Crystal  Space group  Method  Remark  Compression modulus [GPa]
orthorhombic ordered Ba0.5Sr0.5NiSi  No. 74  DFT-PBEsol  -  27
tetragonal Hf-Co-Au compound HfCo2Au  No. 123  BEEF-vdW  -  175
tetragonal lanthanum ruthenium arsenide LaRu2As2  No. 139  DFT-PBEsol  -  116
orthorhombic ordered Mg0.75Hg0.25S0.5Se0.5  No. 25  DFT-PBEsol  -  53
monoclinic ordered Ba2Mg0.5Cd0.5Bi2  No. 8  DFT-PBEsol  -  29
monoclinic zirconium cobalt germanide Zr2CoGe  No. 11  SevenNet-0 (machine-learned potential)  -  128
PbTe3  P4/mmm  SevenNet-0 (machine-learned potential)  -  41
Ta2MoSi6  C222  PET-OMAD-S (machine-learned potential)  -  184
MgAl2Se4  I-42m  hybrid DFT (HSE06)  -  39
Sc3CoIrSn  I4/mmm  DFT-PBEsol  -  103
rhombohedral francium zinc arsenide Fr4ZnAs2  No. 166  PET-MAD-S 1.6 (machine-learned potential)  -  16
MgSnCl6  R-3  SevenNet-l3i5 (machine-learned potential)  -  26
tetragonal ordered Rb0.5K0.5LiSe  No. 99  GAM  -  21
NiPtBi2  P-3m1  hybrid DFT (HSE06)  -  110
tetragonal lanthanum manganese oxide La2MnO2  No. 139  PET-OMat-S (machine-learned potential)  not the ground state; doubtful: it relaxed to a cell whose proportions differ from the given one's by over 8%  33
monoclinic ordered Ba0.25Sr0.75AgSb  No. 12  DFT-PBEsol  -  48
trigonal ordered Hf0.6Zr0.4S1.2Se0.8  No. 156  rVV10  -  38
NaBaAs  P4/nmm  DFT-PBEsol  -  32
Ba3HfSn2O9  P-3m1  SevenNet-l3i5 (machine-learned potential)  -  147
trigonal ordered Mg0.125Zn0.875S0.625Se0.375  No. 156  DFT-PBEsol  -  70
NbWAl  Imma  PET-OMat-S (machine-learned potential)  -  187
hexagonal silver nickel silicide Ag2NiSi  No. 194  DFT-PBEsol  -  133
orthorhombic Sc-Ag-Ga compound ScAgGa  No. 44  hybrid DFT (HSE06)  -  90
orthorhombic Sc-Ru-Al compound Sc2Ru2Al  No. 71  hybrid DFT (HSE06)  -  133
monoclinic AlIn3Ga2As2P4  No. 5  PET-OMAD-S (machine-learned potential)  -  67
tetragonal barium zinc aluminum silicide BaZnAlSi2  No. 119  PET-MAD-S 1.6 (machine-learned potential)  -  63
monoclinic ordered Al0.5Ga0.5As0.5Sb0.5  No. 9  MACE-MPA-0 (machine-learned potential)  -  56
orthorhombic VWCN  No. 31  PET-OMAD-S (machine-learned potential)  -  337
rhombohedral platinum tin selenide PtSn2Se6  No. 148  r2SCAN+D3(BJ)  -  35
rhombohedral TiMo2Si2C5  No. 160  DFT-PBEsol  -  216
orthorhombic gold aluminum sulfide AuAlS2  No. 49  optB88-vdW  -  28
La4InAgS8  F-43m  PET-OMAD-S (machine-learned potential)  -  54